{"formula": "NiZnSn", "sg": "F-43m", "xc": "r²SCAN", "states at the Fermi level per eV per atom of its element (Ni 3d)": 0.44, "states at the Fermi level per eV per atom of its element (Zn 3d)": 0.013, "states at the Fermi level per eV per atom of its element (Sn 5s)": 0.055, "states at the Fermi level per eV per atom of its element (Sn 5p)": 0.50}
{"formula": "Co₅Pt₄", "sg": "I4/mmm", "xc": "r²SCAN", "states at the Fermi level per eV per atom of its element (Co 3d)": 0.59, "states at the Fermi level per eV per atom of its element (Pt 5d)": 0.31}
{"formula": "Ba2Pt3Zn", "sg": "Pmm2", "xc": "r²SCAN", "states at the Fermi level per eV per atom of its element (Ba 5d)": 0.29, "states at the Fermi level per eV per atom of its element (Pt 5d)": 0.38, "states at the Fermi level per eV per atom of its element (Zn 3d)": 0.013}
{"formula": "YMn₂Ga₅", "sg": "I4/mmm", "xc": "r²SCAN", "states at the Fermi level per eV per atom of its element (Y 4d)": 0.32, "states at the Fermi level per eV per atom of its element (Mn 3d)": 0.38, "states at the Fermi level per eV per atom of its element (Ga 4s)": 0.031, "states at the Fermi level per eV per atom of its element (Ga 4p)": 0.17}
{"formula": "Y₄ScAg₅", "sg": "P4/mmm", "xc": "r²SCAN", "states at the Fermi level per eV per atom of its element (Y 4d)": 0.77, "states at the Fermi level per eV per atom of its element (Sc 3d)": 0.91, "states at the Fermi level per eV per atom of its element (Ag 4d)": 0.056}
{"formula": "InPa₂Se₆", "sg": "C2/m", "xc": "r²SCAN+rVV10", "states at the Fermi level per eV per atom of its element (In 5s)": 0.040, "states at the Fermi level per eV per atom of its element (In 5p)": 0.012, "states at the Fermi level per eV per atom of its element (Pa 6d)": 0.062, "states at the Fermi level per eV per atom of its element (Pa 5f)": 1.11, "states at the Fermi level per eV per atom of its element (Se 4p)": 0.025}
{"formula": "Zr₄O", "sg": "Cmce", "xc": "r²SCAN", "states at the Fermi level per eV per atom of its element (Zr 4d)": 0.65, "states at the Fermi level per eV per atom of its element (O 2p)": 0.029}
{"formula": "Y₃RhZn", "sg": "Fmmm", "xc": "r²SCAN", "states at the Fermi level per eV per atom of its element (Y 4d)": 0.65, "states at the Fermi level per eV per atom of its element (Rh 4d)": 0.16, "states at the Fermi level per eV per atom of its element (Zn 3d)": 0.011}